Relaxed structures from a DFT study of CoCp2 adsorbed on Si0.5Ge0.5(100)-(2×1), with one H on each dimer atom

They can include metastable forms and reference structures, such as a clean host or a free molecule. Learned potentials proposed many of the starting structures, and made any amorphous part.

A slab (C10CoGe28H34Si28, net moment 1 μB), relaxed in r2SCAN+rVV10 with the first 32 atoms held:
101
Lattice="11.0667 0 0 0 11.0667 0 0 0 32" pbc="T T F"
H 3.598 0.842 5.015
H 9.121 0.841 5.006
H 4.704 1.916 5.021
H 10.257 1.954 5.036
H 0.807 3.582 5.037
H 6.372 3.599 5.017
H 1.93 4.685 5.029
H 7.483 4.721 5.046
H 9.133 6.326 5.044
H 3.584 6.371 5
H 4.724 7.489 5.036
H 10.237 7.505 5.044
H 0.831 9.102 5.049
H 6.342 9.119 5.042
H 1.928 10.234 5.017
H 7.467 10.225 5.018
Ge 2.767 0 5.959
Ge 8.3 0 5.959
Si 0 2.767 5.959
Ge 5.533 2.767 5.959
Ge 2.767 5.533 5.959
Si 8.3 5.533 5.959
Si 0 8.3 5.959
Si 5.533 8.3 5.959
Si 1.383 1.383 7.343
Ge 6.917 1.383 7.343
Si 4.15 4.15 7.343
Ge 9.683 4.15 7.343
Si 1.383 6.917 7.343
Si 6.917 6.917 7.343
Ge 4.15 9.683 7.343
Ge 9.683 9.683 7.343
Si 2.724 2.806 8.674
Si 0.05 5.512 8.702
Ge 5.534 5.533 8.721
Ge 2.753 8.278 8.742
Si 8.258 8.303 8.688
Si 5.55 11.046 8.713
Ge 11.064 0.045 8.761
Ge 8.333 2.74 8.787
Ge 4.118 1.383 9.983
Ge 9.665 6.898 9.985
Si 1.366 4.127 10.134
Si 6.934 4.162 10.06
Si 1.395 9.702 10.058
Si 9.715 1.397 10.231
Ge 4.162 6.919 10.221
Ge 6.906 9.667 10.169
Ge 5.534 2.773 11.361
Si 8.28 5.543 11.355
Ge 11.051 8.322 11.361
Si 2.77 11.057 11.353
Si 0.036 2.764 11.58
Ge 2.728 5.49 11.612
Si 5.538 8.306 11.639
Ge 8.34 11.058 11.638
Si 1.462 1.288 12.819
Si 6.99 6.839 12.84
Si 4.083 9.776 12.835
Ge 6.824 1.436 12.932
Ge 4.224 4.074 12.943
Ge 9.632 4.239 12.851
Ge 1.284 6.982 12.925
Si 9.78 9.604 12.913
Si 4.992 0.454 14.113
Ge 3.259 2.178 14.146
Ge 7.769 3.329 14.149
Si 6.061 5.08 14.104
Si 10.523 6.049 14.137
Ge 8.796 7.779 14.123
Ge 2.268 8.872 14.116
Si 0.517 10.586 14.057
H 0.177 10.999 15.45
H 5.346 0.034 15.502
H 5.718 5.489 15.499
H 10.864 5.648 15.535
H 8.361 8.148 15.549
H 8.533 0.227 15.643
H 2.831 2.524 15.582
H 8.171 2.988 15.592
H 2.661 8.537 15.565
H 10.855 2.597 15.883
C 8.477 0.141 16.719
C 10.832 2.533 16.962
H 10.014 9.629 17.159
H 6.871 1.6 17.259
H 1.32 0.968 17.39
H 9.303 4.065 17.522
C 9.258 10.307 17.524
C 7.584 0.852 17.567
C 0.594 1.674 17.764
C 10.027 3.324 17.824
Co 9.617 1.251 18.024
C 7.911 0.498 18.899
C 8.917 10.535 18.868
C 0.23 1.867 19.108
C 10.252 2.857 19.144
H 9.357 10.059 19.73
H 7.459 0.904 19.791
H 0.628 1.338 19.961
H 9.753 3.208 20.034

A slab (C10CoGe28H34Si28, net moment 1 μB), relaxed in r2SCAN+rVV10 with the first 32 atoms held:
101
Lattice="11.0667 0 0 0 11.0667 0 0 0 32" pbc="T T F"
H 3.598 0.842 5.015
H 9.121 0.841 5.006
H 4.704 1.916 5.021
H 10.257 1.954 5.036
H 0.807 3.582 5.037
H 6.372 3.599 5.017
H 1.93 4.685 5.029
H 7.483 4.721 5.046
H 9.133 6.326 5.044
H 3.584 6.371 5
H 4.724 7.489 5.036
H 10.237 7.505 5.044
H 0.831 9.102 5.049
H 6.342 9.119 5.042
H 1.928 10.234 5.017
H 7.467 10.225 5.018
Ge 2.767 0 5.959
Ge 8.3 0 5.959
Si 0 2.767 5.959
Ge 5.533 2.767 5.959
Ge 2.767 5.533 5.959
Si 8.3 5.533 5.959
Si 0 8.3 5.959
Si 5.533 8.3 5.959
Si 1.383 1.383 7.343
Ge 6.917 1.383 7.343
Si 4.15 4.15 7.343
Ge 9.683 4.15 7.343
Si 1.383 6.917 7.343
Si 6.917 6.917 7.343
Ge 4.15 9.683 7.343
Ge 9.683 9.683 7.343
Si 2.724 2.807 8.675
Si 0.05 5.513 8.703
Ge 5.533 5.534 8.719
Ge 2.753 8.277 8.74
Si 8.259 8.303 8.689
Si 5.549 11.047 8.715
Ge 11.064 0.046 8.759
Ge 8.332 2.74 8.786
Ge 4.118 1.385 9.986
Ge 9.666 6.9 9.988
Si 1.367 4.128 10.136
Si 6.933 4.164 10.057
Si 1.395 9.702 10.053
Si 9.715 1.398 10.228
Ge 4.162 6.919 10.22
Ge 6.906 9.667 10.17
Ge 5.538 2.776 11.362
Si 8.277 5.543 11.355
Ge 11.054 8.328 11.361
Si 2.768 11.054 11.351
Si 0.036 2.764 11.579
Ge 2.73 5.493 11.615
Si 5.536 8.305 11.639
Ge 8.342 11.06 11.634
Si 1.457 1.284 12.816
Ge 9.628 4.236 12.848
Si 6.987 6.837 12.842
Si 4.08 9.774 12.833
Ge 6.831 1.44 12.931
Ge 4.23 4.078 12.945
Ge 1.288 6.991 12.926
Si 9.783 9.611 12.911
Si 4.997 0.453 14.102
Ge 3.263 2.171 14.128
Si 6.066 5.079 14.116
Si 10.517 6.056 14.118
Ge 8.795 7.786 14.112
Ge 2.269 8.879 14.127
Si 0.511 10.593 14.073
Ge 7.776 3.324 14.163
H 5.342 0.044 15.496
H 5.72 5.496 15.508
H 10.852 5.658 15.514
H 8.375 8.15 15.546
H 0.164 11.01 15.465
H 2.834 2.509 15.561
H 8.188 2.979 15.605
H 2.518 5.274 15.598
H 2.675 8.538 15.569
H 0.139 2.94 15.848
C 2.579 5.353 16.675
C 0.172 2.999 16.927
H 4.141 3.818 17.183
H 1.108 6.962 17.154
H 1.718 1.454 17.448
H 9.715 4.561 17.398
C 3.454 4.58 17.519
C 1.851 6.256 17.488
C 10.438 3.839 17.74
C 1.01 2.198 17.781
Co 1.44 4.238 17.988
C 2.179 5.954 18.839
C 3.218 4.962 18.851
C 0.773 2.59 19.11
C 10.871 3.651 19.081
H 3.682 4.542 19.73
H 1.754 6.427 19.711
H 10.5 4.183 19.944
H 1.272 2.212 19.989
